{"compound": "strontium titanium tin oxide (Sr2TiSnO6)", "space_group": "I4/m", "method": "revTPSS", "remark": "doubtful: it includes the strain energy of another functional's geometry", "alloy formation enthalpy from the I4/mcm parent compounds SrTiO3 and SrSnO3 [meV per atom]": 4.631}